DFT results

Formula & Theory & Remark & Result \\
\hline
amorphous Hf75Lu25 oxide & r²SCAN+rVV10 & a learned potential made the glass & material density 9.40 g/cc \\
amorphous (HfO$_{2}$)$_{0.773}$(Ta$_{2}$O$_{5}$)$_{0.098}$(La$_{2}$O$_{3}$)$_{0.086}$(Sc$_{2}$O$_{3}$)$_{0.043}$ & r²SCAN+rVV10 & a learned potential made the glass & material density 8.499 g/cc; Young's modulus (Y) 123.425 GPa; average cation CN 6.480; average bond length d$_{avg}$ 2.166 Å; formation energy relative to the pure elements -3.628 eV atom⁻¹ \\
amorphous (ZnO)$_{0.519}$(In$_{2}$O$_{3}$)$_{0.244}$(Ga$_{2}$O$_{3}$)$_{0.237}$ & r²SCAN+rVV10 & a learned potential made the glass & material density 5.89 g/cc \\
amorphous (SiO$_{2}$)$_{0.71}$(B$_{2}$O$_{3}$)$_{0.239}$(Al$_{2}$O$_{3}$)$_{0.052}$ & r²SCAN+rVV10 & a learned potential made the glass & material density 2.208 g/cc; Young's modulus (Y) 52.097 GPa; average cation CN 3.631; average bond length d$_{avg}$ 1.552 Å; formation energy relative to the pure elements -2.826 eV atom⁻¹ \\